DFT results

Formula & Space group & Case & Functional & Remark & Result \\
\hline
pristine Ru(0001) & - & Cl atom (bonded to Hf) of intact adsorbed HfCl4, θ = 0.99 nm⁻² & r2SCAN ΔSCF on r2SCAN+rVV10 geometries & not checked against measurements & chemical shift of the chlorine 2p3/2 binding energy relative to chlorine bonded to hafnium in HfCl4 vapour, corrected by adding the work function of the adsorbate-free surface -2.82 eV; initial-state component of the Cl 2p3/2 binding energy shift with respect to Cl bound to Hf in gaseous HfCl4, vacuum-referenced by adding the adsorbate-free surface's work function -0.80 eV; electronic relaxation part of the work-function-corrected chlorine 2p3/2 XPS shift vs. Cl attached to Hf in HfCl4 vapour (Φ of the adsorbate-free surface added) -2.02 eV \\
dissociation of adsorbed SiF3CH3 into adsorbed SiF2CH3 and adsorbed F on the Ru/Si-terminated (110) surface of CsCl-type RuSi & - & - & RPBE//rev-vdW-DF2 & the reactant is unbound in this method, so this means little & activation energy (E_a) relative to the adsorbed reactant state 1.56 eV \\
the reaction Rh(PF3)2* → Rh(PF3)* + PF3* on Rh(111) & - & - & rev-vdW-DF2 & this method puts whole depositions too far uphill & energy of reaction with all species adsorbed separately -0.05 eV \\
β-Si3N4(0001) with 6.0 NH2 and 6.0 NH per nm², then modified (added HCl: 2.7 per nm²) & - & recoil ejection of NH4 from the surface, kick along the outward normal to the group NH4 as a whole, which has no covalent bonds to the surface and whose N lies 1.01 Å below the highest atom, 1.50 nm² cell at 0 K, one trajectory after a recoil of 5.961 eV & r2SCAN molecular dynamics & - & maximum magnitude of the restoring force acting on the outgoing NH4 1.25 eV/Å; height gain of the NH4 at peak restoring force 1.24 angstrom; polar ejection angle θ of NH4 at the moment of escape 1 degrees; in-plane translational energy of NH4 on leaving the surface 0.00 eV; KE_rot + KE_vib of NH4 as it clears the surface 0.00 eV; slab kinetic energy as NH4 clears the surface 0.07 eV \\
diamond cubic elemental silicon & Fd-3m & substitutional B atom next to a substitutional Au atom (B_Si–Au_Si), charge +1, C3v symmetry, local vibrational mode: the only one, 2-fold degenerate & HSE06 at r2SCAN's lattice & - & ω_harm (64-site cell, 1 k-point) 642 cm⁻¹ \\
gaseous MoO2(NMe2)2⁻ & - & doublet, anion of: bis(dimethylamido)dioxomolybdenum & ωB97X-D3(BJ) & - & Hirshfeld charge of the molybdenum atom 0.73 e; per-atom O Hirshfeld charge -0.52 e; q_Hirshfeld per NMe2 ligand -0.34 e; integrated spin density on the Mo atom (Hirshfeld partitioning) 0.76; Hirshfeld spin population on each O atom 0.04; Hirshfeld spin population of each N(CH₃)₂ group 0.08 \\
amorphous SiO2 surface with an OH density of 4.1 nm⁻² & - & reaction O-H* + Ru(dmbd)(CO)3 → O-Ru(CO)3(dmbd·H)* (Ru(dmbd)(CO)3 = tricarbonyl(2,3-dimethylbutadiene)ruthenium) at a full inhibitor layer of trimethoxy(propyl)silane (bound by Si(nPr)(OMe)3 + H* → SiC5H13O2* + CH4O; 2.8 per nm²), simulation cell cross-section 1.45 nm² & optB88-vdW//r2SCAN+rVV10 & not checked against measurements; from a constrained structure, not a true saddle; one patch of a glass that a learned potential made; the slab has a lower form & E_TS relative to the separated reactants 4.72 eV; activation energy from the adsorbed state 5.50 eV \\
a-Ta2O5 & - & reaction Ta-O + HF → Ta-F + H-O of one molecule with one Ta-O bond, representative scissile bond of 2.07 Å, attacked Ta center 6-fold coordinated by O, departing O 3-fold by Ta, angled 106° and 106° from that bond & PBE0-D3(BJ) on r2SCAN+rVV10 geometries & barely checked against measurements; a learned potential made the glass; other bonds change too; probably about 0.2 eV too low, to judge by coupled cluster on molecules; the search is unsure in glasses with a metal; the attacked bond doesn't fully break; a higher saddle may lie on the way & TS energy (relative to the isolated molecule and bare glass) 1.58 eV; barrier height from the molecule's lowest-energy configuration adjacent to the bond 1.69 eV \\
OsO → Os + O (gas phase) & - & - & CCSD(T)//ωB97X-D3(BJ) & not checked against measurements; some of this molecule's thresholds have a large triples correction; a ground state's spin is unsure; lacks the spin-orbit correction & 0 K bond dissociation energy 4.98 eV \\
PtSe2 bilayer with antiparallel layers shifting laterally from AbC AcB to AbC BaC stacking order & - & P = 2 GPa along the layer normal, ABC notation starting at the bottom, uppercase for anion sites & LDA & not checked against measurements & 2D elastic coefficient C11 for an individual layer 75.3 N/m; 2D elastic coefficient C12 for an individual layer 20.8 N/m \\
sulfur-containing Σ = 3 (112)[1-10] symmetrical tilt boundary in face-centred cubic Ir & - & substitutional (Ir replaced), solute loading 5.52 atoms per nm² & PBEsol + spin-orbit coupling + Landauer transport & the same calculation in r2SCAN missed its lab check on pure metals' clean boundaries; may not be converged & additional specific resistance due to the solute 0.241 fΩ m²; area-specific resistance 0.842 fΩ m²; R̄ 61.6 %; area-normalised Landauer conductance, G/A 0.7309 ×10¹⁵ S/m² \\
gas-phase reaction W(CF3)Cl5 → WCl5 + CF3 & - & - & PBE0-D3(BJ) & - & d(W-C) to the leaving ligand in the reactant 2.260 angstrom; Σ(Wiberg-Mayer bond orders) to the leaving ligand 0.64; relaxed force constant of the dissociating bond 143 N/m; Bader charge of the leaving ligand in the reactant -0.38 e; electronic dissociation energy to unrelaxed fragments 161 kJ/mol \\
polar orthorhombic (Pca21) Hf0.5Zr0.5O2 with B on 12.5% of the cation sites and compensating vacancies on 3.12% of the O sites & - & zero stress, one Hf14Zr14B4O62 SQS supercell, coherent switching path through the t-phase & LDA & not checked against measurements; the tetragonal structure is no minimum here, so the path may pass by others & polarization reversal barrier 93.9 meV per formula unit; E_reversed − E_initial (dopants fixed in place) 14.1 meV per formula unit; half the switched polarization along c 41.7 μC/cm² \\
bare TiN(100) & - & reaction [C4H3S]* + Ru(tmm)(CO)3 → [C4H3S]Ru(tmm)(CO)2* + CO (Ru(tmm)(CO)3 = tricarbonyl(trimethylenemethane)ruthenium) at a full inhibitor layer of thiophene (bound by thiophene → C4H3S* + ½ H2; 3.9 per nm²), less one molecule per cell,, 1.78 nm² cell & optB88-vdW//r2SCAN+rVV10 & not checked against measurements; other bonds change too & adsorbed-product state energy with respect to the isolated reactants -0.09 eV; reaction energy from the separated reactants to the separated products 0.36 eV \\
the reaction CH3CH2CH3* → CH3CH2CH2* + H* on Ni/Si-terminated NiSi(010) (axes b < a < c) & - & - & optB88-vdW//rev-vdW-DF2 & the same calculation in rev-vdW-DF2 missed its lab check & activation energy (E_a) relative to the adsorbed reactant state 1.34 eV; TS energy vs. gas-phase reactant 0.96 eV \\
dissociative electron attachment to gas-phase Mg(OAc) giving OAc⁻ and Mg & - & - & r2SCAN-D4//ωB97X-D3(BJ) & not checked against measurements & reaction threshold energy from thermochemistry at 0 K 0.71 eV \\
rock-salt magnesium monoxide & - & H at an interstitial site next to Mg-site B (H_i–B_Mg), ground-state configuration in each charge state & r2SCAN & not checked against measurements & lowest eigenvalue of the elastic dipole tensor in charge state 0 (positive for lattice expansion) 1.1 eV; second-largest principal component of the elastic dipole tensor for charge state 0 (positive if the defect expands the lattice) 1.1 eV; elastic dipole tensor, max. principal value (q = 0, > 0 for expansion) 11.6 eV \\
dissociative ionization of gaseous RuO2F into RuOF + O⁺ + 2 e⁻ by electron impact & - & - & r2SCAN-D4//ωB97X-D3(BJ) & not checked against measurements; a ground state's spin is unsure & reaction threshold energy from thermochemistry at 0 K 19.05 eV \\
8-formula-unit anatase TiO2 cell containing 2 Sc_Ti and 2 F_O & - & most stable arrangement identified, cell fully relaxed at 0 GPa & r2SCAN+rVV10 & this method missed its lab check; these methods wrongly put other TiO2 phases below rutile & total-energy difference (this phase minus rutile) 47.9 meV per formula unit \\
gas-phase reaction TeH(OtBu) → TeH(OH) + Me2C=CH2 & - & - & r2SCAN-D4//PBE0-D3(BJ) & not checked against measurements & enthalpy of activation, ΔH‡, at T = 298 K for one step 188.4 kJ/mol \\
wurtzite-phase GaN(0001) film with top and bottom MoSi2(110) electrodes shorted together & - & 8 cation planes thick, tetragonal MoSi2 strained to fit the film, single domain & LDA on r2SCAN+rVV10 geometries & the same calculation in HSE06 missed its lab check; the electrode is strained by up to 5.8%; an electrode reconstructed; an interface reacted; in GaN, electron barriers came out too high and hole barriers too low & electron barrier height for polarization directed away from the interface 0.54 eV; electron SBH at the interface on the head side of the polarization vector 1.12 eV; Schottky barrier for holes Φ_Bp (P away from the contact) 1.41 eV; hole barrier height for polarization directed toward the interface 0.83 eV \\
RuAl (ruthenium monoaluminide) & Pm-3m & anti-site disordering, long-range order parameter S = 0.51, with 1 fully ordered and 0 fully disordered & r2SCAN on PBEsol geometries & run without spin, though such a defect may be magnetic & density of states at the Fermi level 0.55 states/(eV atom); excess energy per atom over the defect-free crystal 0.273 eV atom⁻¹ \\
gas-phase dissociation BEt2 → BEt + C2H5 & - & - & CCSD(T)//ωB97X-D3(BJ) & not checked against measurements & 0 K bond dissociation energy 2.96 eV \\
gaseous GeH2(NH2) & - & name: amidodihydridogermanium & ωB97M-V//ωB97X-D3(BJ) & - & germanium 4p content of the orbital containing the added electron in the relaxed negative ion 64 %; germanium 4s content of the orbital containing the added electron in the relaxed negative ion 20 %; hydrogen 1s content of the orbital containing the added electron in the relaxed negative ion 12 %; excess-electron orbital RMS radius (optimised anion) 1.8 angstrom \\